Simulation summary

We ran r2SCAN on CeAl2Ge2 in P-3m1 and found that its density of states within about 0.4 eV of the Fermi energy is 0.842 states/eV per atom, its spin polarisation near the Fermi level is 65.54 % and its highest spin moment of any atom is 1.077 μB.
We ran r2SCAN on K substituting for La in La2Zn3GaGe4 in C222 (1 in 6) and found that its density of states within about 0.4 eV of the Fermi energy is 0.260 states/eV per atom.
When KAg3CdC6N6 in P312 is calculated with PBE0, the calculated largest gap near EF is 4.715 eV and the calculated ε(lowest unoccupied) − ε(highest occupied) is 4.715 eV.
When substitutional B on the Ga site (site 2 of 3) in Ga3Al3As2Sb4 in P3m1 (site fraction 1/12) is calculated with HSE06, the calculated largest gap near EF is 0.244 eV and the calculated ε(lowest unoccupied) − ε(highest occupied) is 0.244 eV.
When the (010) surface plane of strontium metatantalate (SrTa2O6) in C2/m (7.7 Å thin film) is calculated with HLE17, the IP is 8.07 eV.
When neutral Ca on the Ni site (site 2 of 4) in Ca3YNi8 in Cm (supercell size: 36 atoms, reference: pure elements) is calculated with r2SCAN+rVV10, the defect formation enthalpy ΔHf is 2.44 eV.
When substitutional Al on the Co site (16-fold site) in FeCo2 in R3m (site fraction 1/16) is calculated with mBEEF, the density of states within about 0.4 eV of the Fermi energy is 0.676 states/eV per atom, the spin polarisation near the Fermi level is -57.81 %, the cell spin magnetic moment is 47.62 μB and the highest spin moment of any atom is 3.021 μB.
When Ru4SeCl9Br2 in Cm (short dopant–dopant distance) is calculated with rev-vdW-DF2 (remark: doubtful: it includes the strain energy of another functional's geometry), the pair association energy (negative favors association) is 0.080 eV.
When the (100) surface of SrMg2InSn in I4mm (9.3 Å film) is calculated with r2SCAN, the average nearest-neighbor distance ⟨dNN⟩ is 2.991 angstrom, the film thickness measured between the outermost atomic centers is 7.091 angstrom and the shortest interatomic contact is 2.775 angstrom.
When a neutral Sn vacancy defect in Sr2PbO4-type cadmium stannate (supercell size: 28 atoms, reference: pure elements) is calculated with SCAN (remark: doubtful: it includes the strain energy of another functional's geometry), the defect formation enthalpy ΔHf is 11.20 eV.
We ran HSE06 on OsBiSe in P21/c and found that its cell volume per atom is 20.9 Å3/atom.
We ran SG4 on substitutional Al on the Ga site in Sc4Rh2PtGa in R-3m (site fraction 1/4) (remark: doubtful: it includes the strain energy of another functional's geometry) and found that its substitution energy E_sub is 0.44 eV.
We ran MS2 on the (11-20) surface of ScInSe2 in R-3m (7.7 Å film) and found that its calculated min. direct gap is 1.447 eV.
We ran PBEsol on a slab model of the (100) surface of Na2Tl3Br5 (≈13-Å-thick layer with the outermost Tl substituted by Cs, indices in the ordered crystal's lattice basis) and found that its electron affinity χ is 1.60 eV.
When substitutional Ir on the Sb site (3-fold site) in stibnite antimony trisulfide (site fraction 1/24) is calculated with r2SCAN+D3(BJ), the substitution energy E_sub is 0.82 eV.
When K2HgGeSe4 in I-42m is calculated with HSE06, the cell volume per atom is 28.6 Å3/atom.